Calculated properties

[r2SCAN, static, by perturbation theory] Cu2ZnSiTe2S2 (space group C2): static SHG d_max (parallel polarizations) = 75.39 pm/V, powder-averaged static SHG coefficient = 41.84 pm/V
[r2SCAN, static, by perturbation theory] alpha-Bi2O2(SeO3) (space group Aem2): static SHG d_max (parallel polarizations) = 2.11 pm/V, powder-averaged static SHG coefficient = 1.25 pm/V
[r2SCAN, static, by perturbation theory] NaZn(OH)3 (space group P42bc): static SHG d_max (parallel polarizations) = 2.54 pm/V, powder-averaged static SHG coefficient = 1.04 pm/V
[r2SCAN, static, by perturbation theory] CsBaBr3 (space group R3c): static SHG d_max (parallel polarizations) = 0.72 pm/V, powder-averaged static SHG coefficient = 0.38 pm/V
[r2SCAN, static, by perturbation theory] Li2In2GeS6 (space group Cc): static SHG d_max (parallel polarizations) = 8.67 pm/V, powder-averaged static SHG coefficient = 4.71 pm/V
[r2SCAN, static, by perturbation theory] Li2In2SiS6 (space group Cc): static SHG d_max (parallel polarizations) = 9.25 pm/V, powder-averaged static SHG coefficient = 4.87 pm/V
[r2SCAN, static, by perturbation theory] stannite CuZn2InS4 (space group I-42m): static SHG d_max (parallel polarizations) = 5.93 pm/V, powder-averaged static SHG coefficient = 4.34 pm/V
[r2SCAN, static, by perturbation theory] Ge4SiSe6 (space group Cc): static SHG d_max (parallel polarizations) = 29.60 pm/V, powder-averaged static SHG coefficient = 14.61 pm/V
[r2SCAN, static, by perturbation theory] Te2SO7 (space group Pmn21): static SHG d_max (parallel polarizations) = 4.86 pm/V, powder-averaged static SHG coefficient = 2.909 pm/V
[r2SCAN, static, by perturbation theory] KAgGeF6 (space group P312): static SHG d_max (parallel polarizations) = 0.15 pm/V, powder-averaged static SHG coefficient = 0.1002 pm/V
[r2SCAN, static, by perturbation theory] Ge4SiS6 (space group Cc): static SHG d_max (parallel polarizations) = 15.28 pm/V, powder-averaged static SHG coefficient = 9.22 pm/V
[r2SCAN, static, by perturbation theory] ordered Ge0.125Si0.875O2 (space group P3121): static SHG d_max (parallel polarizations) = 0.48 pm/V, powder-averaged static SHG coefficient = 0.328 pm/V